Relaxed structures from a DFT study of these cases:
- tetrakis(dimethylamido)molybdenum adsorbed on amorphous WO3 with 4.1 OH per nm² (a model of tungsten's native oxide)
- the reaction O-H* + Mo(NMe2)4 → O-Mo(NMe2)3* + HNMe2 (Mo(NMe2)4 = tetrakis(dimethylamido)molybdenum) on amorphous WO3 with 4.1 OH per nm² (a model of tungsten's native oxide)
- the reaction Mo(NMe2)4 → Mo(NMe2)3* + NMe2* (Mo(NMe2)4 = tetrakis(dimethylamido)molybdenum) on amorphous WO3 with 4.1 OH per nm² (a model of tungsten's native oxide)

They can include metastable forms and reference structures, such as a clean host or a free molecule. Learned potentials proposed many of the starting structures, and made any amorphous part.

A slab (C8H30MoN4O75W24), relaxed in r2SCAN+rVV10 with the first 41 atoms held:
142
Lattice="13 0 0 -6.5 11.2583 0 0 0 32.5" pbc="T T F"
O 9.265 6.312 6
O 4.03 7.802 6.834
O 5.082 1.396 6.901
O 6.802 7.093 6.996
W 8.525 6.497 7.505
O 9.619 2.319 7.848
W 5.19 7.299 7.954
O -4.59 11.031 8.09
O 8.461 4.839 8.161
O -3.351 7.589 8.39
W 5.209 1.922 8.495
O -0.436 8.037 8.542
O 4.078 3.421 8.591
O 6.772 2.964 8.651
O 0 2.267 8.779
O 4.562 5.848 8.786
O 1.914 5.646 9.039
W 8.707 3.062 9.056
O 5.324 8.605 9.173
O 6.236 0.538 9.312
O -2.498 9.728 9.434
O 3.776 1.086 9.534
O 7.17 6.813 9.628
W -1.751 8.041 9.59
W 3.144 4.679 9.686
W -3.952 10.958 9.659
O -5.116 9.355 10.006
O -2.032 6.262 10.066
O 8.383 1.628 10.191
O 9.856 3.882 10.182
O 2.038 3.284 10.321
W 0.402 2.379 10.408
O 1.269 0.734 10.642
W 6.707 8.163 10.662
O -0.513 4.042 10.75
W 7.045 0.512 11.014
O 11.819 1.503 11.228
O 2.555 7.682 11.188
O 1.342 10.29 11.179
O 3.686 5.254 11.292
O -0.996 8.367 11.286
O 5.672 9.84 11.285
W -1.924 4.937 11.442
O 5.381 0.171 11.745
O 5.303 7.3 11.675
O -3.504 10.402 11.794
O 9.246 5.73 12.013
O 7.777 7.896 12.19
W 5.127 11.231 12.21
O -0.986 6.099 12.437
W 3.57 7.008 12.361
O 7.229 1.677 12.527
O 3.279 1.703 12.618
O 0.696 2.842 12.737
O 3.474 10.974 12.722
O 10.614 3.728 12.753
W 3.895 0.154 12.945
W -0.698 8.17 13.169
W 8.757 6.811 13.339
O -2.687 7.67 13.411
O 1.011 8.682 13.374
O 2.516 6.058 13.592
O 3.612 8.473 13.573
O 6.149 11.176 13.646
O -1.378 9.694 13.661
O 7.283 5.842 14.031
O 5.321 0.913 14.255
W 6.83 1.856 14.36
O 8.639 2.886 14.355
W 0.784 3.276 14.413
O 4.721 5.747 14.363
W 2.486 9.771 14.437
O 1.468 11.251 14.444
O -3.685 10.953 14.542
O 10.966 1.759 14.622
O 6.098 3.434 14.578
O 2.657 3.51 14.639
O 9.72 5.456 14.641
W 10.18 3.711 14.674
O -0.876 4.017 14.707
O -0.56 7.158 14.824
O 8.239 8.234 14.792
H -1.373 6.663 15.015
H 0.513 5.896 15.084
O 0.502 1.757 15.344
O 1.094 5.119 15.3
W 3.122 5.243 15.313
O 4.032 10.491 15.343
W 11.84 0.539 15.608
W 6.274 5.482 15.577
W -4.612 9.811 15.603
O 1.934 8.973 15.869
O 6.766 10.487 16.109
O 7.181 1.713 16.266
H 2.391 7.602 16.31
O 6.565 6.957 16.369
H 7.731 0.975 16.547
O 10.243 3.496 16.53
O 2.857 6.73 16.5
H 2.754 2.13 16.618
H 7.412 3.451 16.623
O 4.659 5.068 16.617
O 7.371 4.433 16.656
H 4.621 8.336 16.776
H 10.676 2.755 17
O -3.708 9.574 17.026
H 0.633 3.253 17.081
O 11.476 1.119 17.189
H 4.27 2.866 17.159
N 2.571 4.128 17.333
C 3.203 2.797 17.36
C 1.171 3.963 17.719
H 0.639 4.911 17.701
C 4.745 8.624 17.813
H 5.756 9.024 17.934
H 4.041 9.438 18.044
H 3.06 2.333 18.341
Mo 3.649 5.786 18.353
H 0.51 7.423 18.466
H 2.06 8.268 18.52
H 1.118 3.539 18.727
N 4.537 7.501 18.705
H 6.494 5.828 19.06
C 1.409 7.595 19.074
H 6.702 4.079 19.176
N 2.085 6.341 19.379
N 4.745 4.763 19.558
C 6.192 4.942 19.614
H 1.091 8.09 19.999
H 4.907 2.731 20.081
H 0.307 5.414 20.058
C 4.745 7.915 20.083
H 3.284 3.412 20.241
H 5.692 8.459 20.183
C 4.342 3.627 20.366
C 1.342 5.598 20.373
H 3.939 8.591 20.403
H 1.81 4.642 20.589
H 6.516 5.034 20.658
H 4.751 7.056 20.753
H 1.303 6.176 21.306
H 4.541 3.827 21.426

A slab (C8H30MoN4O75W24), relaxed in r2SCAN+rVV10 with the first 41 atoms held:
142
Lattice="13 0 0 -6.5 11.2583 0 0 0 32.5" pbc="T T F"
O 9.265 6.312 6
O 4.03 7.802 6.834
O 5.082 1.396 6.901
O 6.802 7.093 6.996
W 8.525 6.497 7.505
O 9.619 2.319 7.848
W 5.19 7.299 7.954
O -4.59 11.031 8.09
O 8.461 4.839 8.161
O -3.351 7.589 8.39
W 5.209 1.922 8.495
O -0.436 8.037 8.542
O 4.078 3.421 8.591
O 6.772 2.964 8.651
O 0 2.267 8.779
O 4.562 5.848 8.786
O 1.914 5.646 9.039
W 8.707 3.062 9.056
O 5.324 8.605 9.173
O 6.236 0.538 9.312
O -2.498 9.728 9.434
O 3.776 1.086 9.534
O 7.17 6.813 9.628
W -1.751 8.041 9.59
W 3.144 4.679 9.686
W -3.952 10.958 9.659
O -5.116 9.355 10.006
O -2.032 6.262 10.066
O 8.383 1.628 10.191
O 9.856 3.882 10.182
O 2.038 3.284 10.321
W 0.402 2.379 10.408
O 1.269 0.734 10.642
W 6.707 8.163 10.662
O -0.513 4.042 10.75
W 7.045 0.512 11.014
O 11.819 1.503 11.228
O 2.555 7.682 11.188
O 1.342 10.29 11.179
O 3.686 5.254 11.292
O -0.996 8.367 11.286
O 5.692 9.842 11.331
W -1.934 4.94 11.442
O 5.268 7.307 11.657
O 5.378 0.166 11.76
O -3.509 10.39 11.804
O 9.258 5.692 12.035
O 7.742 7.844 12.19
W 5.134 11.242 12.235
W 3.58 7.01 12.347
O -1.011 6.114 12.443
O 7.214 1.704 12.502
O 3.273 1.685 12.674
O 3.481 10.946 12.725
O 10.7 3.695 12.781
O 0.668 2.849 12.909
W 3.901 0.13 12.953
W -0.732 8.151 13.17
W 8.738 6.788 13.363
O -2.723 7.682 13.416
O 0.983 8.681 13.351
O 2.407 5.98 13.522
O 3.55 8.414 13.593
O -1.391 9.682 13.696
O 6.143 11.206 13.689
O 7.266 5.848 14.095
O 4.692 5.836 14.164
O 5.317 0.901 14.291
W 6.815 1.873 14.323
O 8.628 2.878 14.303
W 2.407 9.751 14.426
O 1.433 11.255 14.407
O 6.078 3.452 14.455
O 10.949 1.746 14.647
W 0.741 3.256 14.589
W 10.172 3.678 14.649
O 9.708 5.416 14.622
O -3.72 10.901 14.552
O 2.627 3.494 14.814
O -0.879 4.075 14.831
O -0.574 7.116 14.814
O 8.188 8.212 14.834
H -1.305 6.48 14.88
W 3.12 5.31 15.149
O 3.961 10.46 15.332
H 0.522 5.81 15.428
O 0.442 1.765 15.531
W 6.129 5.449 15.526
W 11.764 0.486 15.645
O 1.133 5.056 15.598
W -4.673 9.796 15.611
O 1.815 8.999 15.865
O 6.707 10.442 16.112
O 7.223 1.79 16.226
H 2.343 7.566 16.189
O 4.477 4.686 16.263
O 2.909 6.748 16.272
H -2.818 7.086 16.313
O 6.181 6.92 16.379
H 4.5 0.677 16.524
H 7.936 1.197 16.483
O 10.156 3.466 16.529
H 7.371 3.498 16.604
O 7.239 4.474 16.655
H 10.59 2.732 17.002
O -3.796 9.552 17.105
H 0.093 10.579 17.131
O 11.353 1.01 17.233
C -3.086 6.841 17.346
H -0.376 7.329 17.366
H -2.928 5.769 17.496
H 8.853 7.048 17.478
C 4.319 0.734 17.604
H 3.246 0.823 17.779
H 4.807 1.644 17.97
C -0.204 10.713 18.178
C -0.89 7.11 18.309
N -2.265 7.603 18.274
N -1.647 10.824 18.285
H -0.893 6.023 18.447
H 6.787 0.361 18.557
H 7.417 8.289 18.576
H 0.161 9.855 18.742
H 6.67 9.885 18.74
Mo -2.718 9.346 18.956
H -0.336 7.57 19.125
C 7.267 9.124 19.258
N -4.471 9.666 19.718
H 6.685 8.76 20.113
H 1.248 0.29 20.257
N -1.719 9.184 20.625
C -4.631 10.746 20.674
H -0.94 11.131 20.703
H -2.284 7.18 20.898
H -3.665 11.173 20.949
C -1.004 10.238 21.321
C -1.844 8.002 21.462
H 0.011 9.913 21.586
H -5.117 10.384 21.59
H -0.864 7.687 21.842
H -2.484 8.205 22.331
H -1.512 10.501 22.259

A slab (C8H30MoN4O75W24), relaxed in r2SCAN+rVV10 with the first 41 atoms held:
142
Lattice="13 0 0 -6.5 11.2583 0 0 0 32.5" pbc="T T F"
O 9.265 6.312 6
O 4.03 7.802 6.834
O 5.082 1.396 6.901
O 6.802 7.093 6.996
W 8.525 6.497 7.505
O 9.619 2.319 7.848
W 5.19 7.299 7.954
O -4.59 11.031 8.09
O 8.461 4.839 8.161
O -3.351 7.589 8.39
W 5.209 1.922 8.495
O -0.436 8.037 8.542
O 4.078 3.421 8.591
O 6.772 2.964 8.651
O 0 2.267 8.779
O 4.562 5.848 8.786
O 1.914 5.646 9.039
W 8.707 3.062 9.056
O 5.324 8.605 9.173
O 6.236 0.538 9.312
O -2.498 9.728 9.434
O 3.776 1.086 9.534
O 7.17 6.813 9.628
W -1.751 8.041 9.59
W 3.144 4.679 9.686
W -3.952 10.958 9.659
O -5.116 9.355 10.006
O -2.032 6.262 10.066
O 8.383 1.628 10.191
O 9.856 3.882 10.182
O 2.038 3.284 10.321
W 0.402 2.379 10.408
O 1.269 0.734 10.642
W 6.707 8.163 10.662
O -0.513 4.042 10.75
W 7.045 0.512 11.014
O 11.819 1.503 11.228
O 2.555 7.682 11.188
O 1.342 10.29 11.179
O 3.686 5.254 11.292
O -0.996 8.367 11.286
O 5.673 9.826 11.307
W -1.93 4.949 11.451
O 5.267 7.299 11.638
O -3.468 10.373 11.717
O 5.403 0.172 11.766
O 9.277 5.739 12.046
O 7.747 7.88 12.216
W 5.119 11.237 12.206
O -0.978 6.106 12.426
W 3.577 7.041 12.371
O 7.286 1.658 12.541
O 3.246 1.659 12.608
O 3.463 10.984 12.739
O 0.575 2.719 12.771
O 10.643 3.718 12.777
W 3.845 0.106 12.946
W -0.667 8.2 13.173
O 1.048 8.821 13.338
W 8.787 6.838 13.388
O -2.67 7.702 13.352
O 2.299 6.103 13.526
O 3.616 8.465 13.564
O 6.139 11.238 13.627
O -1.36 9.701 13.709
O 4.608 5.803 14.029
O 7.258 5.829 13.989
O 5.293 0.915 14.247
W 6.798 1.856 14.332
O 8.671 2.865 14.439
W 0.721 3.235 14.429
O 6.092 3.455 14.368
O 2.566 3.593 14.363
W 2.459 9.827 14.412
O -3.843 10.822 14.363
O 7.984 0.062 14.505
O 9.708 5.428 14.625
O 11.099 1.846 14.712
W 10.212 3.686 14.678
O -0.759 4.271 14.673
H -0.762 6.231 14.692
O -0.485 7.166 14.743
O 8.316 8.104 14.942
W 3.033 5.302 15.085
W 6.07 5.449 15.342
O 4.066 10.508 15.305
O 0.542 1.797 15.447
W 11.924 0.475 15.654
W -4.407 9.705 15.758
O 1.927 9.04 15.854
O 1.321 4.634 15.995
H 2.872 1.081 16.052
O 4.396 4.635 16.109
O 6.006 6.947 16.144
H 2.295 7.615 16.121
O -6.08 10.582 16.051
O 2.771 6.732 16.193
O 7.062 1.808 16.264
H 0.708 5.274 16.377
O -2.776 9.57 16.458
H 7.695 1.164 16.599
H 7.216 3.56 16.614
O 10.368 3.595 16.555
O 7.109 4.538 16.598
H 4.29 1.959 16.655
C 3.281 1.612 16.904
H 10.745 2.819 17.007
H 2.657 2.494 17.083
H -1.041 8.391 17.052
O 11.512 0.996 17.243
H -3.375 7.258 17.366
H 7.961 6.664 17.481
H -0.025 9.768 17.47
N -4.833 8.754 17.704
H 6.101 8.347 17.752
C 8.675 7.381 17.887
C -0.611 8.939 17.883
N 3.31 0.785 18.096
C 6.843 8.9 18.326
H 0.081 8.285 18.426
H 6.547 9.948 18.35
Mo -3.402 10.148 18.416
N -1.636 9.416 18.81
H 4.939 1.858 18.908
H 8.816 7.159 18.952
C 3.922 1.554 19.182
H 6.868 8.511 19.349
H 3.339 2.466 19.357
H 1.082 0.602 19.748
H -0.201 10.551 19.872
H 3.958 0.985 20.109
C -0.994 9.816 20.06
N -4.194 10.208 20.194
H -0.526 8.945 20.535
C -5.266 11.129 20.542
H 6.788 10.602 20.712
H -1.702 10.249 20.762
H -3.228 8.499 20.941
C -4.005 9.207 21.227
H -4.933 8.649 21.41
H 1.487 0.403 21.468
H -3.719 9.679 22.178

A slab (C8H30MoN4O75W24), relaxed in r2SCAN+rVV10 with the first 41 atoms held:
142
Lattice="13 0 0 -6.5 11.2583 0 0 0 32.5" pbc="T T F"
O 9.265 6.312 6
O 4.03 7.802 6.834
O 5.082 1.396 6.901
O 6.802 7.093 6.996
W 8.525 6.497 7.505
O 9.619 2.319 7.848
W 5.19 7.299 7.954
O -4.59 11.031 8.09
O 8.461 4.839 8.161
O -3.351 7.589 8.39
W 5.209 1.922 8.495
O -0.436 8.037 8.542
O 4.078 3.421 8.591
O 6.772 2.964 8.651
O 0 2.267 8.779
O 4.562 5.848 8.786
O 1.914 5.646 9.039
W 8.707 3.062 9.056
O 5.324 8.605 9.173
O 6.236 0.538 9.312
O -2.498 9.728 9.434
O 3.776 1.086 9.534
O 7.17 6.813 9.628
W -1.751 8.041 9.59
W 3.144 4.679 9.686
W -3.952 10.958 9.659
O -5.116 9.355 10.006
O -2.032 6.262 10.066
O 8.383 1.628 10.191
O 9.856 3.882 10.182
O 2.038 3.284 10.321
W 0.402 2.379 10.408
O 1.269 0.734 10.642
W 6.707 8.163 10.662
O -0.513 4.042 10.75
W 7.045 0.512 11.014
O 11.819 1.503 11.228
O 2.555 7.682 11.188
O 1.342 10.29 11.179
O 3.686 5.254 11.292
O -0.996 8.367 11.286
O 5.692 9.842 11.329
W -1.933 4.939 11.442
O 5.268 7.307 11.657
O 5.379 0.165 11.76
O -3.509 10.389 11.803
O 9.256 5.693 12.034
O 7.742 7.844 12.191
W 5.135 11.241 12.234
W 3.58 7.01 12.346
O -1.011 6.114 12.443
O 7.214 1.705 12.502
O 3.274 1.685 12.672
O 3.483 10.945 12.726
O 10.696 3.696 12.779
O 0.67 2.849 12.9
W 3.901 0.129 12.952
W -0.731 8.151 13.17
W 8.738 6.787 13.363
O -2.723 7.68 13.417
O 0.983 8.681 13.351
O 2.406 5.981 13.522
O 3.549 8.413 13.594
O -1.392 9.68 13.696
O 6.145 11.204 13.687
O 7.267 5.846 14.094
O 4.692 5.836 14.164
O 5.317 0.9 14.291
W 6.815 1.871 14.323
O 8.628 2.879 14.306
W 2.409 9.752 14.427
O 1.434 11.256 14.405
O 6.078 3.451 14.456
O -3.722 10.901 14.549
O 10.949 1.747 14.645
W 0.743 3.256 14.581
W 10.172 3.678 14.649
O 9.709 5.417 14.624
O 2.629 3.493 14.809
O -0.878 4.072 14.824
O -0.573 7.115 14.814
O 8.188 8.21 14.834
H -1.307 6.481 14.88
W 3.12 5.31 15.148
O 3.962 10.462 15.333
H 0.522 5.808 15.425
O 0.446 1.764 15.522
W 6.129 5.447 15.525
W 11.767 0.487 15.642
O 1.133 5.053 15.594
W -4.673 9.795 15.608
O 1.815 9.001 15.866
O 6.708 10.44 16.109
O 7.221 1.788 16.227
H 2.342 7.566 16.189
O 4.476 4.685 16.263
O 2.906 6.746 16.272
H -2.807 7.093 16.319
O 6.182 6.919 16.378
H 4.493 0.671 16.518
H 7.93 1.189 16.485
O 10.162 3.468 16.529
H 7.371 3.497 16.604
O 7.239 4.473 16.654
H 10.597 2.735 17.001
O -3.794 9.553 17.101
O 11.364 1.014 17.231
H 0.093 10.595 17.187
C -3.073 6.848 17.352
H -0.375 7.365 17.355
H -2.903 5.778 17.504
H 8.865 7.044 17.485
C 4.293 0.741 17.594
H 3.216 0.821 17.749
H 4.765 1.661 17.956
C -0.225 10.757 18.223
C -0.877 7.148 18.306
N -2.259 7.62 18.278
N -1.672 10.847 18.302
H -0.862 6.063 18.456
H 6.74 0.426 18.581
H 7.413 8.282 18.575
H 6.653 9.874 18.723
H 0.144 9.925 18.823
Mo -2.73 9.357 18.964
H -0.32 7.625 19.112
C 7.254 9.123 19.249
N -4.489 9.679 19.707
H 6.672 8.762 20.106
H 1.21 0.301 20.219
N -1.74 9.202 20.64
C -4.657 10.771 20.647
H -1.004 11.165 20.733
H -2.252 7.182 20.895
H -3.694 11.215 20.908
C -1.061 10.27 21.349
C -1.844 8.013 21.469
H -0.044 9.968 21.632
H -5.132 10.419 21.572
H -0.86 7.724 21.861
H -2.502 8.193 22.33
H -1.592 10.522 22.277

A slab (C8H30MoN4O75W24), relaxed in r2SCAN+rVV10 with the first 41 atoms held:
142
Lattice="13 0 0 -6.5 11.2583 0 0 0 32.5" pbc="T T F"
O 9.265 6.312 6
O 4.03 7.802 6.834
O 5.082 1.396 6.901
O 6.802 7.093 6.996
W 8.525 6.497 7.505
O 9.619 2.319 7.848
W 5.19 7.299 7.954
O -4.59 11.031 8.09
O 8.461 4.839 8.161
O -3.351 7.589 8.39
W 5.209 1.922 8.495
O -0.436 8.037 8.542
O 4.078 3.421 8.591
O 6.772 2.964 8.651
O 0 2.267 8.779
O 4.562 5.848 8.786
O 1.914 5.646 9.039
W 8.707 3.062 9.056
O 5.324 8.605 9.173
O 6.236 0.538 9.312
O -2.498 9.728 9.434
O 3.776 1.086 9.534
O 7.17 6.813 9.628
W -1.751 8.041 9.59
W 3.144 4.679 9.686
W -3.952 10.958 9.659
O -5.116 9.355 10.006
O -2.032 6.262 10.066
O 8.383 1.628 10.191
O 9.856 3.882 10.182
O 2.038 3.284 10.321
W 0.402 2.379 10.408
O 1.269 0.734 10.642
W 6.707 8.163 10.662
O -0.513 4.042 10.75
W 7.045 0.512 11.014
O 11.819 1.503 11.228
O 2.555 7.682 11.188
O 1.342 10.29 11.179
O 3.686 5.254 11.292
O -0.996 8.367 11.286
O 5.693 9.84 11.324
W -1.924 4.936 11.433
O 5.28 7.3 11.652
O 5.375 0.174 11.752
O -3.509 10.39 11.792
O 9.232 5.716 12.045
O 7.742 7.879 12.22
W 5.135 11.241 12.231
W 3.584 7.005 12.338
O -1.009 6.111 12.444
O 7.228 1.677 12.518
O 3.26 1.697 12.631
O 3.482 10.947 12.729
O 10.646 3.726 12.777
W 3.886 0.147 12.939
O 0.653 2.843 12.887
W -0.726 8.149 13.17
W 8.732 6.797 13.365
O -2.724 7.673 13.44
O 0.989 8.663 13.36
O 2.406 5.991 13.503
O 3.569 8.419 13.58
O -1.394 9.68 13.666
O 6.14 11.212 13.683
O 7.267 5.855 14.104
O 4.688 5.826 14.153
O 5.304 0.9 14.263
W 6.803 1.858 14.334
O 8.623 2.872 14.321
O 6.084 3.445 14.447
W 2.426 9.75 14.418
O 1.44 11.239 14.418
O -3.733 10.935 14.519
O 10.953 1.749 14.645
W 0.728 3.256 14.566
W 10.157 3.687 14.66
O 9.701 5.433 14.658
O 2.613 3.488 14.792
O -0.898 4.063 14.814
O -0.581 7.136 14.832
O 8.208 8.216 14.881
H -1.368 6.582 14.963
W 3.113 5.299 15.128
H 0.499 5.831 15.342
O 3.977 10.458 15.336
O 0.433 1.775 15.523
O 1.113 5.075 15.516
W 6.117 5.431 15.525
W -4.664 9.832 15.613
W 11.766 0.495 15.654
O 1.854 8.976 15.853
O 6.699 10.474 16.131
O 7.171 1.749 16.233
O 4.461 4.664 16.243
H 2.358 7.55 16.153
O 2.898 6.717 16.278
O 6.152 6.895 16.385
H 7.757 1.051 16.543
O 10.147 3.46 16.534
H 7.32 3.467 16.629
O 7.207 4.444 16.666
H 10.524 2.679 16.988
O -3.757 9.659 17.046
H 9.491 5.562 17.134
H -2.434 6.986 17.069
O 11.325 1.057 17.222
H 8.82 7.197 17.268
H -0.212 9.021 17.302
C -3.33 6.561 17.529
H -0.44 3.717 17.75
H 0.555 5.164 17.99
H -1.775 8.982 18.139
H 1.729 7.735 18.347
C -0.696 8.96 18.283
C 0.134 4.292 18.488
H 0.96 3.659 18.838
H -0.401 9.845 18.863
N -3.182 6.511 18.98
N -0.287 7.737 18.962
H 8.327 5.033 19.224
C 1.137 7.703 19.267
H 7.778 6.699 19.425
H 11.166 2.913 19.649
N -0.699 4.699 19.61
C 8.609 6.013 19.624
Mo -1.455 6.466 19.785
H 1.394 6.783 19.798
H 1.428 8.56 19.888
C -1.262 3.563 20.322
H 8.755 5.937 20.702
H -0.462 2.956 20.766
H -1.919 3.903 21.125
H -3.223 8.253 21.321
N -1.687 6.862 21.665
C -2.552 7.939 22.122
H -0.121 5.628 22.317
H -1.972 8.812 22.45
C -0.756 6.431 22.694
H -0.113 7.255 23.032
H -3.163 7.606 22.971
H -1.3 6.057 23.571

A slab (C6H23MoN3O75W24), relaxed in r2SCAN+rVV10 with the first 41 atoms held:
132
Lattice="13 0 0 -6.5 11.2583 0 0 0 32.5" pbc="T T F"
O 9.265 6.312 6
O 4.03 7.802 6.834
O 5.083 1.396 6.901
O 6.802 7.093 6.996
W 8.525 6.497 7.505
O 9.619 2.319 7.848
W 5.19 7.299 7.954
O -4.59 11.031 8.09
O 8.461 4.839 8.161
O -3.351 7.589 8.39
W 5.209 1.922 8.495
O -0.436 8.037 8.541
O 4.078 3.421 8.591
O 6.772 2.964 8.651
O 0 2.267 8.779
O 4.562 5.848 8.786
O 1.914 5.646 9.039
W 8.707 3.062 9.056
O 5.324 8.605 9.173
O 6.236 0.538 9.312
O -2.498 9.727 9.434
O 3.776 1.086 9.534
O 7.17 6.813 9.628
W -1.751 8.041 9.59
W 3.143 4.679 9.686
W -3.952 10.958 9.659
O -5.116 9.355 10.006
O -2.032 6.262 10.066
O 8.383 1.628 10.191
O 9.856 3.882 10.182
O 2.038 3.284 10.321
W 0.402 2.379 10.408
O 1.269 0.734 10.642
W 6.707 8.163 10.662
O -0.513 4.042 10.75
W 7.045 0.512 11.014
O 11.819 1.503 11.228
O 2.555 7.682 11.188
O 1.342 10.29 11.179
O 3.686 5.254 11.291
O -0.996 8.367 11.286
O 5.68 9.831 11.333
W -1.948 4.902 11.495
O 5.262 7.293 11.63
O 5.38 0.213 11.757
O -3.493 10.428 11.801
O 9.196 5.735 11.996
O 7.708 7.893 12.216
W 5.095 11.242 12.2
W 3.58 7.044 12.363
O 7.257 1.698 12.494
O -1.021 6.111 12.463
O 3.244 1.702 12.692
O 3.442 11.01 12.662
O 10.596 3.76 12.789
O 0.583 2.828 12.93
W 3.905 0.159 12.973
W -0.731 8.148 13.163
W 8.752 6.783 13.354
O -2.741 7.718 13.358
O 0.989 8.633 13.372
O 2.347 5.998 13.469
O 3.562 8.449 13.564
O -1.371 9.7 13.649
O 12.554 0.021 13.707
O 7.2 5.908 14.047
O 4.61 5.88 14.114
O 5.34 0.952 14.256
W 6.814 1.983 14.29
O 6.031 3.539 14.258
O 1.431 11.249 14.419
O 8.57 2.866 14.519
W 2.369 9.76 14.472
W 0.659 3.279 14.6
O 9.634 5.526 14.64
O -3.663 10.909 14.57
O 2.537 3.514 14.793
O -0.65 7.165 14.844
O 10.862 1.799 14.924
O -0.987 4.069 14.86
O 8.264 8.179 14.899
W 10.095 3.764 14.961
H -1.464 6.661 15.003
W 3.034 5.333 15.102
O 3.934 10.418 15.302
W 6.056 5.505 15.447
H 0.415 5.864 15.354
O 1.038 5.109 15.522
W 11.803 0.45 15.569
O 0.395 1.82 15.598
W -4.584 9.777 15.648
O 1.748 8.967 15.887
O 6.769 10.433 16.069
O 4.405 4.683 16.17
H 2.262 7.57 16.166
O 6.94 1.831 16.265
O 2.842 6.75 16.253
O 6.05 6.971 16.316
H 6.154 1.411 16.633
H 7.117 3.499 16.6
O 7.087 4.49 16.605
O 10.022 3.73 16.668
O -3.731 9.599 17.117
O 11.4 0.582 17.348
H 7.967 0.25 17.541
H 2.574 10.178 17.838
H 6.479 8.333 18.233
H 4.161 7.535 18.303
C 1.878 10.883 18.338
H 0.041 1.947 18.648
H 8.42 2.336 18.724
H 1.1 10.263 18.791
H 6.889 9.905 18.933
Mo 4.372 11.15 19.012
C 6.295 9 19.08
C 4.029 8.131 19.212
N 4.87 9.314 19.16
N 9.09 0.429 19.328
H 2.979 8.407 19.302
C 8.513 1.728 19.63
C 0.086 1.798 19.725
H 1.065 1.377 19.987
H 6.627 8.508 20.001
H 7.519 1.598 20.07
H 4.302 7.515 20.076
N 12.012 0.915 20.159
H 0 2.773 20.217
H 9.149 2.25 20.344
C 12.011 0.712 21.599
H 11.197 0.045 21.888
H -0.042 0.273 21.937
H 11.876 1.666 22.124

A slab (C6H23MoN3O75W24), relaxed in r2SCAN+rVV10 with the first 41 atoms held:
132
Lattice="13 0 0 -6.5 11.2583 0 0 0 32.5" pbc="T T F"
O 9.265 6.312 6
O 4.03 7.802 6.834
O 5.083 1.396 6.901
O 6.802 7.093 6.996
W 8.525 6.497 7.505
O 9.619 2.319 7.848
W 5.19 7.299 7.954
O -4.59 11.031 8.09
O 8.461 4.839 8.161
O -3.351 7.589 8.39
W 5.209 1.922 8.495
O -0.436 8.037 8.541
O 4.078 3.421 8.591
O 6.772 2.964 8.651
O 0 2.267 8.779
O 4.562 5.848 8.786
O 1.914 5.646 9.039
W 8.707 3.062 9.056
O 5.324 8.605 9.173
O 6.236 0.538 9.312
O -2.498 9.727 9.434
O 3.776 1.086 9.534
O 7.17 6.813 9.628
W -1.751 8.041 9.59
W 3.143 4.679 9.686
W -3.952 10.958 9.659
O -5.116 9.355 10.006
O -2.032 6.262 10.066
O 8.383 1.628 10.191
O 9.856 3.882 10.182
O 2.038 3.284 10.321
W 0.402 2.379 10.408
O 1.269 0.734 10.642
W 6.707 8.163 10.662
O -0.513 4.042 10.75
W 7.045 0.512 11.014
O 11.819 1.503 11.228
O 2.555 7.682 11.188
O 1.342 10.29 11.179
O 3.686 5.254 11.291
O -0.996 8.367 11.286
O 5.678 9.831 11.33
W -1.948 4.902 11.494
O 5.262 7.293 11.629
O 5.38 0.213 11.757
O -3.493 10.427 11.801
O 9.196 5.735 11.996
O 7.708 7.894 12.216
W 5.095 11.241 12.199
W 3.58 7.045 12.363
O 7.257 1.699 12.494
O -1.021 6.112 12.463
O 3.244 1.701 12.693
O 3.442 11.01 12.665
O 10.596 3.761 12.789
O 0.584 2.827 12.93
W 3.905 0.158 12.973
W -0.73 8.149 13.163
W 8.753 6.783 13.353
O -2.741 7.719 13.357
O 0.989 8.633 13.37
O 2.348 5.999 13.47
O 3.563 8.45 13.564
O -1.37 9.701 13.649
O 12.558 0.018 13.704
O 7.2 5.908 14.047
O 4.611 5.88 14.115
O 5.341 0.953 14.257
W 6.816 1.981 14.291
O 6.034 3.538 14.261
O 1.429 11.249 14.418
O 8.572 2.865 14.518
W 2.372 9.761 14.473
W 0.661 3.28 14.6
O 9.634 5.527 14.64
O -3.662 10.908 14.571
O 2.539 3.515 14.792
O -0.65 7.164 14.843
O 10.865 1.799 14.921
O -0.986 4.07 14.859
O 8.265 8.177 14.901
W 10.096 3.765 14.96
H -1.464 6.659 15.001
W 3.035 5.333 15.102
O 3.928 10.42 15.312
W 6.057 5.504 15.448
H 0.416 5.865 15.354
O 1.039 5.111 15.522
W 11.807 0.45 15.561
O 0.399 1.823 15.599
W -4.582 9.776 15.648
O 1.747 8.961 15.883
O 6.77 10.431 16.068
O 4.406 4.683 16.17
H 2.263 7.57 16.164
O 6.942 1.83 16.266
O 2.844 6.748 16.255
O 6.051 6.969 16.317
H 6.156 1.41 16.634
H 7.12 3.498 16.6
O 7.089 4.489 16.606
O 10.024 3.73 16.667
O -3.731 9.599 17.12
O 11.422 0.598 17.363
H 7.984 0.237 17.516
H 2.567 10.145 17.818
H 6.508 8.337 18.209
H 4.187 7.532 18.28
C 1.884 10.862 18.311
H 0.087 1.909 18.741
H 8.431 2.31 18.726
H 1.092 10.261 18.766
H 6.911 9.913 18.903
Mo 4.399 11.144 19.011
C 6.324 9.004 19.056
N 4.897 9.308 19.142
C 4.06 8.123 19.192
N 9.107 0.399 19.301
H 3.009 8.395 19.291
C 8.526 1.692 19.625
C 0.1 1.753 19.818
H 6.664 8.516 19.976
H 1.063 1.31 20.103
H 7.531 1.551 20.06
H 4.341 7.502 20.051
N 11.995 0.891 20.216
H 9.158 2.206 20.346
H 0.018 2.727 20.314
C 11.94 0.675 21.652
H 11.103 0.023 21.907
H 12.866 0.215 22.019
H 11.805 1.627 22.179
